Calculated properties

[HSE06] rutile germanium(IV) oxide [P42/mnm], substitutional As on the Ge site paired with substitutional Sb on the Ge site: (+2/0) transition level above the valence band = 3.21 eV, (+2/0) transition level below the conduction band = 0.53 eV
[r²SCAN with HSE06 band edges] orthorhombic anhydrous magnesium sulfate (MgSO4) [Pnma], substitutional F on the O site, site 4c at 0.12 0.25 0.77: acceptor ionization energy (0/−1) = 4.14 eV, (0/−1) acceptor level below the conduction band = 3.71 eV
[HSE06] InGa7N8 [Cm], Ga vacancy, site 2a at 0.09 0 0.67 (remark: further charges may be stable): (+3/+2) triple donor level above the valence band = 0.80 eV, (+3/+2) triple donor level below the conduction band = 1.89 eV, (+2/+1) double donor level above the valence band = 0.94 eV, (+2/+1) double donor level below the conduction band = 1.76 eV, (+1/−1) transition level above the valence band = 1.21 eV, (+1/−1) transition level below the conduction band = 1.48 eV
[r²SCAN with HSE06 band edges] CaIn2S4 [Cccm], In vacancy: (−1/−2) double acceptor level above the valence band = 1.52 eV, (−1/−2) double acceptor level below the conduction band = 1.58 eV, (−2/−3) triple acceptor level above the valence band = 1.72 eV, (−2/−3) triple acceptor level below the conduction band = 1.39 eV
[HSE06] monoclinic divanadium pentoxide (V2O5) [C2/m], substitutional Nb on the vanadium site: (+2/0) transition level above the valence band = 0.89 eV, (+2/0) transition level below the conduction band = 2.24 eV
[r²SCAN+rVV10 with HSE06 band edges] orthorhombic CuScSb2S5 [Cmc21], Cu vacancy defect: acceptor ionization energy (0/−1) = 0.03 eV, (0/−1) acceptor level below the conduction band = 1.55 eV
[r²SCAN+rVV10 with HSE06 band edges] orthorhombic strontium thioindate (SrIn2S4) [Fddd], antisite In on the Sr sublattice, site 16f at 0.12 0.37 0.12: (+1/0) donor level above the valence band = 1.47 eV, donor ionization energy (+1/0) = 1.75 eV, acceptor ionization energy (0/−1) = 1.80 eV, (0/−1) acceptor level below the conduction band = 1.41 eV
[r²SCAN with HSE06 band edges] monoclinic Bi3In5S12 [C2/m], H interstitial (remark: further charges may be stable): (+1/−1) transition level above the valence band = 2.08 eV, (+1/−1) transition level below the conduction band = 0.01 eV
[HSE06] rhombohedral Sr7Hf(BO3)6 [R-3], substitutional Ni on the Hf site (remark: further charges may be stable): acceptor ionization energy (0/−1) = 1.13 eV, (0/−1) acceptor level below the conduction band = 5.00 eV, (−1/−2) double acceptor level above the valence band = 1.58 eV, (−1/−2) double acceptor level below the conduction band = 4.55 eV, (−2/−3) triple acceptor level above the valence band = 5.45 eV, (−2/−3) triple acceptor level below the conduction band = 0.67 eV
[r²SCAN+rVV10 with HSE06 band edges] tetragonal ordered CuIn0.5Al0.5Te2 [I-4], In vacancy defect (remark: further charges may be stable): acceptor ionization energy (0/−1) = 0.05 eV, (0/−1) acceptor level below the conduction band = 1.50 eV, (−1/−2) double acceptor level above the valence band = 0.38 eV, (−1/−2) double acceptor level below the conduction band = 1.17 eV, (−2/−3) triple acceptor level above the valence band = 0.73 eV, (−2/−3) triple acceptor level below the conduction band = 0.82 eV
[DD-RSH-CAM] triclinic CsSbH2Cl8 [P-1], native H interstitial: (+1/0) donor level above the valence band = 3.82 eV, donor ionization energy (+1/0) = 1.67 eV, acceptor ionization energy (0/−1) = 4.38 eV, (0/−1) acceptor level below the conduction band = 1.11 eV
[r²SCAN with HSE06 band edges] rhombohedral barium metatitanate, Ba vacancy defect: (+2/+1) double donor level above the valence band = 0.76 eV, (+2/+1) double donor level below the conduction band = 3.21 eV